1. H-terminated Si(110) (one H per surface Si atom), etch step (*Si)(*SiH)2SiCl + HF(g) → (*Si)(*SiH)SiClF + *SiH2 (HF breaking the Si-Si chain bond), 1.25 nm² supercell: transition-state theory on RPBE//r²SCAN+rVV10 (remark: r2SCAN+rVV10 missed its lab check on barriers) decadic logarithm of the barrier-crossing frequency per vacant site in s⁻¹ from the gas at 1 Torr and 25 °C -33.3, decadic logarithm of the barrier-crossing frequency per vacant site in s⁻¹ from the gas at 1 Torr and 250 °C -17.8, decadic logarithm of the barrier-crossing frequency per vacant site in s⁻¹ from the gas at 1 Torr and 600 °C -9.4
2. 2H-AlN, V_N-B_Al associate, charge 0, spin 1/2, about Cs symmetry, nucleus: Al with 4 N at 1.88 to 1.94 Å, 3.01 Å from the atom with the most spin: hybrid DFT (HSE06) (remark: the isotropic part lacks core polarization) principal ²⁷Al hyperfine coupling of smallest magnitude 14.4 MHz, intermediate-magnitude principal component of A(²⁷Al) 15.3 MHz, ²⁷Al principal hyperfine constant A_ii (largest in magnitude) 17.5 MHz
3. α-Ga2O3 (R-3c) with 1.56 at.% of the Ga sublattice occupied by Nb (6.5×10^20 cm^-3), periodic neutral impurities, r2SCAN lattice of the undoped host, spin-orbit coupling neglected: LAK on r²SCAN geometries (remark: not checked against measurements; dopant states pin the Fermi level, so the carrier count is an estimate) lowest maj.-spin Nb d-level centroid in the CB, E − E_VBM 3.97 eV, bottom of the lowest majority-spin Nb d level in the conduction band, above the valence band edge 3.97 eV, top of the lowest spin-majority Nb d-derived band in the CB, measured from the VBM 3.97 eV, occupancy of the lowest majority-spin Nb d level in the conduction band 96 %, PDOS weight on Nb of the lowest majority-spin Nb-d conduction-band level 80 %
4. hydroxylated monoclinic HfO2(-111), with 2.3 terminal OH and 2.3 bridging OH per nm², band of the Mo-O stretch of O bonded to three Hf and Mo (mixed with the Mo-O stretch of OH bonded to Hf and Mo; Hf-O stretch of O bonded to three Hf and Mo; one mode per cell) at the reacting site after the step O-MoF5* + H2O → O-MoF4(OH)* + HF (earlier: MoF6 binds at O-H and loses F as HF), 1.3 nm² cell: DFT (PBEsol) (remark: not checked against measurements; other bonds also changed, which the equation doesn't show; the product may have lower forms; rough, from few k-points) infrared intensity per cell, sum of the two in-plane polarizations 39 km/mol
5. 4H-SiC, Si_C-Al_Si associate, 4H polytype, charge 0, spin 1/2, on the quasi-cubic site of C and the quasi-cubic site of Si, about C3v symmetry, nucleus: Al with 3 C at 1.93 Å and 1 Si at 2.36 Å, part of the defect, 2.36 Å from the atom with the most spin: DD-PBE0 on HSE06 geometries aluminum-27 nuclear quadrupole coupling eQV_zz/h 18.9 MHz, integrated spin magnetization in the atom's Voronoi volume 0.118 electrons
6. one iridium atom replacing a host atom in the outermost atomic plane of the stepped (211) face of rhodium: r²SCAN+rVV10 on rescaled rev-vdW-DF2 geometries (remark: the same calculation in rev-vdW-DF2 missed its lab check on pure metals; the slab may have a lower magnetic state) E_sub (Ir replacing Rh, solid Ir and Rh as references) 0.25 eV, solute segregation energy (zero at the corresponding site 4.5 Å deep, negative where this site is more stable) 0.33 eV
7. hydroxylated β-Ga2O3(010) with a terminal-OH coverage of 5.8 per nm² and a bridging-OH coverage of 5.8 per nm², reaction O-H* + AlMe3 → O-AlMe2* + CH4 (first ligand exchange), surface cell area 1.37 nm²: r²SCAN+rVV10 R(H-C) in the transition-state geometry, new bond 1.39 Å, R(Al-O) in the transition-state geometry, new bond 3.21 Å, TS bond length of the O–H bond that is cleaved 1.25 Å, TS bond length of the Al–C bond that is cleaved 2.16 Å, lower bound on the size of the imaginary frequency along the reaction coordinate at the TS 1047 cm-1
8. non-crystalline In–Ga–Zn oxide with [In]:[Ga]:[Zn] = 1:2:1, mean spectrum of 8 random O atoms, defect-free, melt-quenched sample 8, broadened by 1 eV, energy scale aligned to the experimental peak of ZnO: LAK with a full core hole on r²SCAN geometries (remark: not checked against measurements; a learned potential made the glass) absorption cross-section at the only O K-edge peak 1.01 Mb
9. Ir(C2H4)2(acac)/H2 thermal ALD process for Ir on Ir(211), doses: 10 Pa for 2 s then 100 Pa for 10 s, with 5 s purges, acac: acetylacetonate: a mean-field microkinetic model on r²SCAN+rVV10//rev-vdW-DF2 (worse than guessing on published processes) (remark: this model missed its lab check; every site acts as a step edge in the model; the model has no sink for the precursor's carbon, so any that stays limits growth; self-limited growth) net Ir atom uptake per ALD cycle at 200 °C 2.9 atoms/nm², net Ir atom uptake per ALD cycle at 300 °C 2.2 atoms/nm², net Ir atom uptake per ALD cycle at 400 °C 1.9 atoms/nm²
10. the reaction Ru(C2H5)Cp(CO)2* + H* → Ru(C2H5)(CO)2* + CpH* on Ru(10-11): rev-vdW-DF2 (remark: this method puts whole depositions too far uphill) reaction energy at infinite separation of the adsorbed species -0.85 eV
11. non-crystalline In–Ga–Zn oxide with [In]:[Ga]:[Zn] = 4:1:1, Zn atom (bonded to 5 O; to 6 O without the defect; 3.91 Å from the defect) at an O vacancy (charge +2; the missing O was bonded to 4 In; nearest metals In at 2.0 Å, In at 2.3 Å, In at 2.5 Å, In at 2.6 Å and In at 3.1 Å): HSE06 on r²SCAN geometries (remark: such values missed their lab check; a learned potential made the glass; includes a lasting rearrangement of the glass) nuclear quadrupole coupling constant C_Q of ⁶⁷Zn 9.2 MHz
12. transition state of the gas-phase ligand exchange Ta((CH3)3CN)(N(CH3)2)3 + SiH2Cl2 → Ta((CH3)3CN)(N(CH3)2)2Cl + SiH2ClN(CH3)2, singlet channel, step 2 out of 2: ωB97X-D3(BJ) tantalum–nitrogen distance for the bond that the reaction cleaves 2.30 Å, MBO(Ta–N) for the bond broken during the reaction 0.42, silicon–chlorine distance for the bond that the reaction cleaves 2.33 Å, MBO(Si–Cl) for the bond broken during the reaction 0.67, Ta–Cl separation for the bond created by the reaction 2.61 Å, Mayer bond index of the Ta-Cl bond that the reaction creates 0.49
13. SiO2(101) (α-cristobalite, 4.9 single silanols/nm²), band of the bend of CH bonded to two C and Hf (mixed with the C-C stretch of CH bonded to two C and Hf; the 3rd highest in wavenumber of 6 such; 4 modes per cell) at the reacting site after the step O-H* + HfCp2Cl2 → O-Hf(C5H5)2Cl* + HCl, 1.6 nm² supercell: r²SCAN+rVV10 (remark: the product may have lower forms) participation of the named motion in the band 79 %
14. single Ir adatom at a triangular-microfacet step edge (B step) on the (111) face of Ag: transition-state theory on PBEsol with r²SCAN+rVV10's prefactor (remark: the same calculation in r2SCAN+rVV10 missed its lab check on barriers; the adatom is metastable, as it's lower once it enters or rearranges the surface; functionals disagree on its spin) rate constant k(25 °C) per path for descent of the step by hopping 0.00015 s⁻¹, rate constant k(100 °C) per path for descent of the step by hopping 0.26 s⁻¹, rate constant k(250 °C) per path for descent of the step by hopping 1300 s⁻¹, rate constant k(400 °C) per path for descent of the step by hopping 140000 s⁻¹
15. bare TiN(100), band of the antisymmetric Ti-N stretch of N bonded to Mo and five Ti (mixed with the N-Mo stretch of Mo bonded to Cl, N and two O; the higher in wavenumber of 2 such; one mode per cell) at the reacting site after the step MoO2Cl2 → MoO2Cl* + Cl*, 1.2 nm² cell: rev-vdW-DF2 (remark: such values missed their lab check in r2SCAN+rVV10; the product may have lower forms) harmonic vibrational frequency 612 cm-1
16. pair of identically oriented GaS monolayers stacked as AbbA BccB, compressed along the stacking direction at 1 GPa, stacking written bottom first, anions in caps: optB86b-vdW (remark: not checked against measurements) valence band edge E_v relative to the vacuum above the top surface -6.049 eV, conduction band edge E_c relative to the vacuum level on the upper side -4.037 eV